First-principles data

Compound	Symmetry	System	Functional	Remark	Result
bare MgO(100)	-	ordered monolayer of the amine C6H7N (R-NH2 → RNH2*, R = phenyl), 3.79 molecules per nm², 2 per cell	rev-vdW-DF2	this kind of calculation missed its lab check; such tilts were far too large	average inclination of the tails to the substrate normal 40.5 deg
amorphous SiOCN with 11% H (modelled as Si40O40N18C10H14)	-	reaction Si-O + HBr → Si-Br + H-O of one molecule with one Si-O bond, at one 1.67 Å bond picked for a low product, with the attacked Si bonded to 3 O and 1 C, and the leaving O to 2 Si at an angle of 153° to the bond, with the molecule beside it, before it reacts	r2SCAN+rVV10	the glass is a bond-switching model	interatomic distance from the attacked Si center to the leaving-group O 1.67 Å; separation between the Si under attack and the incoming molecule's Br 4.23 Å; separation between the incoming molecule's Br and the transferred H 1.44 Å; interatomic distance between the departing O and the migrating H 3.72 Å
amorphous 5:1:3 indium-gallium-zinc oxide	-	Ga atom (bonded to 4 O; 3.53 Å from the defect) at interstitial H (charge +1; as a hydroxyl; nearest metals Zn at 2.6 Å, In at 2.6 Å, In at 2.7 Å, In at 2.7 Å and In at 2.8 Å)	DFT-r2SCAN	not checked against measurements; a learned potential made the glass; without the cell's charged background, about 0.2 eV higher per unit of positive charge; with the core hole its sign may differ	ΔE_B(Ga 1s, initial state) with respect to the pristine-film Ga average -0.33 eV; initial-state Ga 1s core-level shift (CLS) from the same atom's binding energy in the pristine structure 0.10 eV
N vacancy close to the GaN(0001)/Al2SiO5 interface	-	depth 0.8 Å in GaN, interface 2 = N-polar (000-1) GaN meeting Al2SiO5, 3 Ga + 1 Si nearest neighbours	HISS	one site in one model; one charge is only metastable; not converged with the cell's size; the same calculation in HSE06 missed its lab check	trap energy E_T − E_V for the -2/-3 transition, with respect to the GaN valence band 4.92 eV
Fe_Zr defect in a free-standing 1T-ZrSe2 monolayer	-	-	r2SCAN+rVV10	-	favored charge state with the Fermi energy at the gap centre -1 e
free-standing (101) slab of tetragonal (P42/nmc) Hf0.5Zr0.5O2 with 5 cation layers	-	indexed with a = 3.6 Å, b = 3.6 Å, c = 5.2 Å, alternating Hf/Zr layers, coverage of 3 NH3 per 45 Å² surface cell on each side	r2SCAN+rVV10	not checked against measurements; the bare film is only metastable; it may have no barrier to the lower form; only metastable	reaction energy per NH3 taken up by the bare film (negative if exothermic) -1.037 eV
reaction SiH3N(CH3)2* → SiH2N(CH3)2* + H* on Si-terminated Mo3Si(110) precovered with 3.7 N(CH3)2 per nm²	-	1.35 nm² surface supercell	optB88-vdW//rev-vdW-DF2	the same calculation in rev-vdW-DF2 missed its lab check on clean surfaces' barriers; the layer rearranges into a higher form than its reference, and a lower one may exist; the search may have missed a lower arrangement of the layer; any barrier to entering the layer is left out	TS energy vs. gas-phase reactant -1.18 eV
arsenic vacancy (V_As) close to the interface of indium-terminated InAs(001) with HfO2	-	1.9 Å into the InAs from interface 1, the upper cation-terminated (001) face of InAs against HfO2, at a site bonded to 4 In, Fermi level at the VBM of InAs, against grey As	HISS	one site in one model; includes a wider rearrangement of the stack; not checked against measurements	formation energy (q = -2) 5.29 eV
XeF2 adsorbed on bare Pd(111)	-	coverage 0.95 per nm², reacted: split into Xe (on Pd) and 2 × F (on Pd), 2 Xe-F bonds opened	rev-vdW-DF2	the same calculation in r2SCAN+rVV10 missed its lab check; other products may be lower	E_ads for reactive adsorption from the gas phase (negative if exothermic) -3.09 eV
β-Si3N4(0001) with 6.0 NH2 and 6.0 NH per nm²	-	band of the Si-N stretch of NH2 bonded to Si (mixed with the rock of NH2 bonded to Si; one mode per cell) at the reacting site after the step N-MoCl4* + NH3 → N-MoCl3(NH2)* + HCl (earlier: MoCl5 binds at N-H and loses Cl as HCl; one surface proton had also moved), 1.5 nm² cell	DFT-PBEsol	the product may have lower forms	average interatomic distance in the bonds that stretch 1.707 Å
theta-Al2O3	C2/m	Si on Al's site, on the Al site with 4 O neighbours at a mean 1.77 Å, net spin 1 μB at charge 0 and 0 μB at charge -1	DFT-HSE06	one charge is never the lowest (negative U)	mass-weighted lattice relaxation ΔQ between the 0 and -1 charge states 1.69 amu^½ Å; maximum atomic displacement between charge states 0 and -1 0.15 Å
adsorbate-free Ta(110)	-	C atom (in CO; bonded to O, and to 4 Ta of the surface) of reacted W(CO)6 (split into C5O5W (on Ta) and CO (on Ta)), coverage = 0.81/nm2	r2SCAN ΔSCF on r2SCAN+rVV10 geometries	its lab check passed, but had no case like this; other products may be lower	BE(C 1s) relative to the Fermi edge with single-line experimental calibration 284.08 eV
adsorbate-free Ru(0001)	-	band of the Al-O stretch of O bonded to Al, C and Ru (one mode per cell) at the reacting site after the step AlMe2(OiPr) → AlMe(OiPr)* + Me*, 1.0 nm² supercell	rev-vdW-DF2	such values missed their lab check in r2SCAN+rVV10; the product may have lower forms	harmonic vibrational wavenumber ν̃ 493 1/cm
interstitial O near the Al2O3/Si(001) interface	-	1.9 Å into the Si from interface 2, the lower (001) face of Si against Al2O3, bonded to 2 Si at charge 0, bonded to 2 Si at charge -2, Fermi level at the VBM of Si, against O2 molecules	DFT-r2SCAN	one site in one model; includes a wider rearrangement of the stack; its rebonding leaves an atom further out short of a bond; not converged with the cell's size; its depth differs with its charge; not checked against measurements	formation energy (q = -2) -1.69 eV
wurtzite AlN	P63mc	B on Al's site next to C on N's site, charge +2, spin 1/2, about Cs symmetry, nucleus: Al with 4 N at 1.86 to 2.02 Å, 3.13 Å from the atom with the most spin, mean of 2 alike	PBEsol on HSE06 geometries	-	²⁷Al quadrupolar coupling constant 7.50 MHz; Voronoi atomic spin population ρ 0.018 electrons
Sc(CH3NCH2) on the Sc/Si-terminated ScSi(010) surface (c < a < b setting)	-	-	rev-vdW-DF2	-	shortest adsorbate-to-substrate Sc–Si bond distance 2.59 Å; shortest Sc_ads–Sc_surf distance 3.28 Å; shortest adsorbate-to-substrate C–Sc bond distance 2.46 Å; shortest adsorbate-to-substrate N–Sc bond distance 2.21 Å; internal Sc-C bond length of the adsorbate 2.23 Å; longest C–H bond in the adsorbed species 1.12 Å